First-principles data

According to GW (G0W0@r2SCAN), NaYF4 (P4/mmm, no. 123) has a calculated direct band gap of 11.03 eV.
At the GAM level, ZnCuAl (Ama2, no. 40) (in the unit cell of AuCuAl) shows a density of states within about 0.2 eV of the Fermi energy of 0.255 states/eV per atom.
According to vdW-DF3-opt2, HgZnSTe (I2_12_12_1, no. 24) (uniaxial strain ∥ [001]: -0.75%) has an average volume per atom of 27.0 A^3/atom.
According to MGGAC, Nb4V2CuAu3 (Amm2, no. 38) has a density of states within about 0.4 eV of the Fermi energy of 0.676 states/eV per atom.
According to hybrid DFT (HSE06), La4Sc4SeS (C2/m) has a density of states within about 0.2 eV of the Fermi energy of 1.365 states/eV per atom.
At the hybrid DFT (HSE06) level, ZrSi2C3 (Imm2) shows a wavenumber of the lowest-lying optical phonon at the Brillouin zone centre (negative if imaginary) of 176.1 cm⁻¹.
According to DFT-PBEsol, Er2ScInO (P4/mmm, no. 123) (remark: doubtful) has an average volume per atom of 19.6 A^3/atom.
According to HISS, Sr2NiAuP2 (P-6m2, no. 187) has an average volume per atom of 21.5 A^3/atom.